DFT results

According to DFT-HSE06, Ca2TiO4 (space group P4122) (+0.5% uniaxial strain along [001]) has an a of 6.553 Å, a unit cell dimension c of 8.846 Å, a density ρ of 3.357 g cm⁻³, a nearest-neighbor distance averaged over all atoms of 2.036 Å, a shortest Ca nearest-neighbour distance of 2.228 Å and a largest Ca–ligand distance in the first coordination shell of 2.367 Å. According to DFT-r2SCAN, InGa3P4 (space group P3m1) has an a of 3.914 Å, a unit cell dimension c of 12.96 Å, a density ρ of 4.324 g cm⁻³ and a nearest-neighbor distance averaged over all atoms of 2.381 Å. At the DFT-r2SCAN level, Pb₄GeSi₇ (space group #156) (remark: doubtful: the cell's symmetry or starting geometry may have kept it from a lower structure) shows an a of 3.800 Å, a unit cell dimension c of 25.23 Å, a density ρ of 5.779 g cm⁻³, a nearest-neighbor distance averaged over all atoms of 2.519 Å, a shortest Pb nearest-neighbour distance of 2.702 Å and a largest Pb–ligand distance in the first coordination shell of 3.456 Å. At the DFT-PBEsol level, AgNiS₂ (space group #194) shows an a of 3.321 Å, a unit cell dimension c of 14.13 Å, a density ρ of 5.674 g cm⁻³ and a nearest-neighbor distance averaged over all atoms of 2.277 Å. According to DFT-HSE06, Cd₄Hg₂SeSTe₄ (space group #21) has an a of 6.398 Å, a unit-cell parameter b of 19.04 Å, a unit cell dimension c of 6.399 Å, a density ρ of 6.272 g cm⁻³, a nearest-neighbor distance averaged over all atoms of 2.719 Å and a shortest Se nearest-neighbour distance of 2.707 Å. According to HSE06+D3, HgBrI (space group Cmc21) (at 4 GPa) has an a of 4.065 Å, a unit-cell parameter b of 7.044 Å, a unit cell dimension c of 12.23 Å, a density ρ of 7.727 g cm⁻³, a nearest-neighbor distance averaged over all atoms of 2.854 Å and a shortest I nearest-neighbour distance of 2.917 Å. According to r2SCAN+D3(BJ), BiAs₇S₁₂ (space group #6) ((010)-plane biaxial strain: -0.8%) has an a of 10.91 Å, a unit-cell parameter b of 3.596 Å, a unit cell dimension c of 11.26 Å, a density ρ of 4.203 g cm⁻³, a nearest-neighbor distance averaged over all atoms of 2.317 Å and a shortest As nearest-neighbour distance of 2.251 Å. According to DFT-r2SCAN, Nb₄AlGeC₂ (space group #187) has an a of 3.179 Å, a unit cell dimension c of 13.22 Å, a density ρ of 7.107 g cm⁻³ and a nearest-neighbor distance averaged over all atoms of 2.343 Å.